When rhombohedral Au2MgSr (R-3m) is calculated with r2SCAN, the shear elastic modulus is 23.4 GPa, the Young's modulus E is 61.0 GPa, the Poisson's ratio is 0.30, the ρ is 8.47 g/cc, the K is 49.1 GPa and the universal anisotropy is 0.28.

When triclinic C6H4AgN5 (P-1) is calculated with r²SCAN+rVV10, the shear elastic modulus is 8.2 GPa, the Young's modulus E is 21.8 GPa, the Poisson's ratio is 0.33, the ρ is 2.56 g/cc, the K is 15.0 GPa and the universal anisotropy is 6.5.

When LaPdZn (P-62m) is calculated with r2SCAN, the shear elastic modulus is 25.6 GPa, the Young's modulus E is 69.3 GPa, the Poisson's ratio is 0.35, the ρ is 7.89 g/cc, the K is 77.7 GPa and the universal anisotropy is 0.26.

When triclinic V2FeAgO7 (P-1) is calculated with r²SCAN+U, the shear elastic modulus is 36.5 GPa, the Young's modulus E is 96.5 GPa, the Poisson's ratio is 0.32, the ρ is 4.42 g/cc, the K is 86.8 GPa and the universal anisotropy is 1.0.

We ran r2SCAN on trigonal Ce2N2Se (P-3m1) and found that its shear elastic modulus is 58.5 GPa, its Young's modulus E is 150 GPa, its Poisson's ratio is 0.28, its ρ is 6.89 g/cc, its K is 113 GPa and its universal anisotropy is 0.17.

We ran r2SCAN on tetragonal RuMo2V3 (P4/mmm) and found that its shear elastic modulus is 85.1 GPa, its Young's modulus E is 229 GPa, its Poisson's ratio is 0.35, its ρ is 8.82 g/cc, its K is 250 GPa and its universal anisotropy is 0.95.

We ran r2SCAN on tetragonal CdMgSi2P4 (I-4) and found that its shear elastic modulus is 40.2 GPa, its Young's modulus E is 104 GPa, its Poisson's ratio is 0.29, its ρ is 3.12 g/cc, its K is 80.8 GPa and its universal anisotropy is 0.86.

We ran r²SCAN+rVV10 on rhombohedral Ga2Zn2SrBa2 (R-3m) and found that its shear elastic modulus is 8.9 GPa, its Young's modulus E is 23.0 GPa, its Poisson's ratio is 0.29, its ρ is 4.67 g/cc, its K is 14.7 GPa and its universal anisotropy is 7.4.

We ran r2SCAN on tetragonal Ni5B3 (I4/mcm) and found that its shear elastic modulus is 97.8 GPa, its Young's modulus E is 262 GPa, its Poisson's ratio is 0.34, its ρ is 8.02 g/cc, its K is 271 GPa and its universal anisotropy is 0.20.

When tetragonal VNbBa2O6 (I4/mmm) is calculated with r²SCAN+U, the shear elastic modulus is 99.8 GPa, the Young's modulus E is 249 GPa, the Poisson's ratio is 0.25, the ρ is 6.43 g/cc, the K is 165 GPa and the universal anisotropy is 0.06.

We ran r2SCAN on cubic SnNi4Lu (F-43m) and found that its shear elastic modulus is 58.8 GPa, its Young's modulus E is 157 GPa, its Poisson's ratio is 0.33, its ρ is 10.6 g/cc, its K is 159 GPa and its universal anisotropy is 0.22.

We ran r2SCAN on orthorhombic Au4Hf (Pnma) and found that its shear elastic modulus is 46.6 GPa, its Young's modulus E is 128 GPa, its Poisson's ratio is 0.37, its ρ is 18 g/cc, its K is 163 GPa and its universal anisotropy is 0.63.

When tetragonal AgNiSrGe (P4/nmm) is calculated with r2SCAN, the shear elastic modulus is 15.9 GPa, the Young's modulus E is 43.1 GPa, the Poisson's ratio is 0.36, the ρ is 6.20 g/cc, the K is 50.4 GPa and the universal anisotropy is 1.3.

When Sc4MgZnGa2 (R-3m) is calculated with r2SCAN, the shear elastic modulus is 46.9 GPa, the Young's modulus E is 117 GPa, the Poisson's ratio is 0.24, the ρ is 4.40 g/cc, the K is 76.2 GPa and the universal anisotropy is 1.9.

We ran r2SCAN on Ag5SbSe4 (Immm) and found that its shear elastic modulus is 13.9 GPa, its Young's modulus E is 38.6 GPa, its Poisson's ratio is 0.39, its ρ is 6.85 g/cc, its K is 58.3 GPa and its universal anisotropy is 1.3.

We ran r2SCAN on ScFe2BC (Cmcm) and found that its shear elastic modulus is 106 GPa, its Young's modulus E is 268 GPa, its Poisson's ratio is 0.26, its ρ is 5.55 g/cc, its K is 185 GPa and its universal anisotropy is 0.33.

We ran r2SCAN on orthorhombic Ga4PdNiSr2 (Amm2) and found that its shear elastic modulus is 30.5 GPa, its Young's modulus E is 78.5 GPa, its Poisson's ratio is 0.28, its ρ is 6.13 g/cc, its K is 58.7 GPa and its universal anisotropy is 0.67.

When tetragonal PdCa2H6 (I4/mmm) is calculated with r2SCAN, the shear elastic modulus is 45.6 GPa, the Young's modulus E is 111 GPa, the Poisson's ratio is 0.22, the ρ is 3.57 g/cc, the K is 65.5 GPa and the universal anisotropy is 0.18.

We ran r2SCAN on orthorhombic CoLa2Si3 (Fmmm) and found that its shear elastic modulus is 63.5 GPa, its Young's modulus E is 154 GPa, its Poisson's ratio is 0.21, its ρ is 5.47 g/cc, its K is 88.5 GPa and its universal anisotropy is 0.12.

We ran r2SCAN on ZnInGaSe2S2 (P1) and found that its shear elastic modulus is 23.3 GPa, its Young's modulus E is 58.8 GPa, its Poisson's ratio is 0.26, its ρ is 4.58 g/cc, its K is 41.2 GPa and its universal anisotropy is 1.1.

We ran r²SCAN+U on monoclinic Ni3TeO6 (trinickel tellurate) (P2_1/c) and found that its shear elastic modulus is 86.9 GPa, its Young's modulus E is 221 GPa, its Poisson's ratio is 0.27, its ρ is 6.42 g/cc, its K is 155 GPa and its universal anisotropy is 0.20.

When trigonal NiY6Si2S14 (P3) is calculated with r2SCAN, the shear elastic modulus is 34.2 GPa, the Young's modulus E is 88.5 GPa, the Poisson's ratio is 0.29, the ρ is 3.85 g/cc, the K is 70.3 GPa and the universal anisotropy is 1.0.

When orthorhombic Rb2MnO4 (rubidium manganate(VI)) (Pnma) is calculated with r²SCAN+U, the shear elastic modulus is 14.8 GPa, the Young's modulus E is 37.9 GPa, the Poisson's ratio is 0.28, the ρ is 3.75 g/cc, the K is 28.4 GPa and the universal anisotropy is 0.07.

When Mg2Pd3Au (Cmmm) is calculated with r2SCAN, the shear elastic modulus is 48.1 GPa, the Young's modulus E is 128 GPa, the Poisson's ratio is 0.33, the ρ is 9.90 g/cc, the K is 128 GPa and the universal anisotropy is 1.3.